We ran r2SCAN on Ag2Au5Ga (space group Pbam) and found that its colour CIELAB (L*) is 89, its colour CIELAB (a*) is 0.00, its colour CIELAB (b*) is 11 and its colour CIELAB (C*) is 11.
When orthorhombic Mg2PdY (space group Cmcm) is calculated with r2SCAN, the colour CIELAB (L*) is 85, the colour CIELAB (a*) is 0.00, the colour CIELAB (b*) is 1 and the colour CIELAB (C*) is 1.
We ran r2SCAN+rVV10 on orthorhombic MgCl2·H2O (space group Pnma) and found that its electron mass (along a) is 0.38 m_e, its electron mass (along c) is 0.41 m_e and its electron mass (along b) is 0.41 m_e.
When La7PdPt4 (space group Cm) is calculated with r2SCAN, the elastic constant (C46) is 0.0 GPa.